Computed values

BLYP run on LiMgVO₄ (Cmcm) finished: E_form = -2.7 eV per atom